DFT results

Formula; Space group; System; Theory; Remark; Result
rutile titanium dioxide; P42/mnm, tetragonal; -; GGA-PBE; doubtful: it includes the strain energy of another functional's geometry; energy relative to the Pbcn structure 4.14 meV/atom
Mg2AsBr; R3m, rhombohedral; pressurized to 2 GPa; HSE06@PBE; -; calculated smallest direct gap 0.876 eV
MgAgP; Pnma, orthorhombic; +3% (001) biaxial strain, out-of-plane dimension fixed; CHGNet 0.3.0+D3(BJ) (machine-learned potential); without LO-TO splitting; highest zone-center phonon frequency 264 cm-1
Ba2SiMnS6; P-3m1, trigonal; -; AM05; -; net magnetic moment 0.30 μB/atom